According to PBEsol, the band of the antisymmetric Si-C stretch of CH3 bonded to Si (mixed with the rock of CH3 bonded to Si; skeletal bend at Si bonded to two C, N and O; one mode per cell) at the reacting site after the step O-H* + SiMe3(NC4H8) → O-SiMe2(NC4H8)* + CH4 on α-cristobalite SiO2(101) with 4.9 single silanols per nm² (1.6 nm² cell) (remark: not checked against measurements; the product may have lower forms; rough, from few k-points) has a per-cell infrared absorption intensity summed over x and y in the surface plane of 110 km/mol.
At the HSE06 on r2SCAN+rVV10 geometries level, a substrate-free HfO2 film with a thickness of 8 cation layers, cut parallel to the (101) plane of the polar Pca21 crystal (polar axis along c, under -1.5% biaxial strain, 1 OH⁻ adsorbed on the positive surface and 1 H⁺ on the negative surface per 35 Å² cell) (remark: not checked against measurements; the bare film is only metastable; sensitive to the arrangement of H) shows a shift in bulk-based ionization potential from the bare-slab value (averaged over both surfaces) of -0.52 eV.